4H-SiC (P63mc), S on C's site next to interstitial O, 4H polytype, charge 0, Cs symmetry, local vibrational mode: the 2nd highest of 2, in a phonon gap | r2SCAN (remark: its lab check passed, but had no case like this; the structure may be metastable in r2SCAN) | mode frequency (harmonic): 696 cm^-1 | harmonic LVM frequency with the defect's ¹⁶O replaced by ¹⁸O: 686 cm^-1